DFT results

- CaAu$_5$Ga$_2$ in #71: DFT-PBEsol (remark: without LO-TO splitting) highest zone-center phonon frequency 229 cm⁻¹
- Sc$_3$As$_2$S in #164: PET-MAD-S 1.6 (machine-learned potential) (remark: without LO-TO splitting) highest zone-center phonon frequency 285 cm⁻¹
- C$_2$H$_6$Hg$_2$O$_6$S$_2$ in #15, pressure: 1.5 GPa: r2SCAN+D3(BJ) (remark: without LO-TO splitting) highest zone-center phonon frequency 3188 cm⁻¹
- NbRu$_4$Al$_3$ in #123: PET-OMAD-S (machine-learned potential) (remark: without LO-TO splitting) highest zone-center phonon frequency 351 cm⁻¹